MACE-MPA-0 (machine-learned potential) run on Ni2PCl in P-4m2, +3% biaxial strain in the (001) plane, other dimensions held (remark: without LO-TO splitting) finished: highest Γ-point phonon frequency = 359 cm⁻¹
SevenNet-l3i5 (machine-learned potential) run on ordered Pt2Ge0.5Si0.5 in Pmc21 (remark: without LO-TO splitting) finished: highest Γ-point phonon frequency = 383 cm⁻¹
DFT (r2SCAN) run on In2GaP3 (indium gallium phosphide) in Imm2, -2.4% uniaxial strain along [001] (remark: without LO-TO splitting) finished: highest Γ-point phonon frequency = 368 cm⁻¹
PET-OMat-S (machine-learned potential) run on Ta2ZrN3 in P-6 (remark: without LO-TO splitting) finished: highest Γ-point phonon frequency = 676 cm⁻¹
PET-OMat-S (machine-learned potential) run on FeMn2Pt intermetallic in Pmmm (remark: not the ground state; without LO-TO splitting) finished: highest Γ-point phonon frequency = 252 cm⁻¹
DFT-LDA run on SiGe5 in I-4m2, at 4.5 GPa (remark: without LO-TO splitting) finished: highest Γ-point phonon frequency = 423 cm⁻¹
PET-MAD-S 1.6 (machine-learned potential) run on D022-TiGa3 in I4/mmm (remark: without LO-TO splitting) finished: highest Γ-point phonon frequency = 265 cm⁻¹
PET-OMat-S+D3(BJ) (machine-learned potential) run on As2SeTe2 in R3m (remark: without LO-TO splitting) finished: highest Γ-point phonon frequency = 226 cm⁻¹
MACE-MPA-0 (machine-learned potential) run on ordered In0.5Al1.5O3 in R3 (remark: without LO-TO splitting) finished: highest Γ-point phonon frequency = 692 cm⁻¹
MACE-MPA-0 (machine-learned potential) run on L11 NiCu in R-3m, at 1.5 GPa (remark: without LO-TO splitting) finished: highest Γ-point phonon frequency = 265 cm⁻¹
DFT (PBE) run on ordered AlSb0.75As0.25 in P-43m (remark: without LO-TO splitting) finished: highest Γ-point phonon frequency = 342 cm⁻¹
PW91 run on tetragonal rutile tin(IV) oxide, +3% biaxial strain in the (001) plane, other dimensions held (remark: without LO-TO splitting) finished: highest Γ-point phonon frequency = 633 cm⁻¹; vs experiment: unstrained SnO2 (rutile, P42/mnm): highest zone-centre phonon 782 cm⁻¹ (single crystal, B2g)